Calculated properties

BaSrCo4P8 (P4/mmm) (+2% biaxial strain in the (001) plane) was studied in PBEsol, where its volume equals 17.1 Å³ per atom.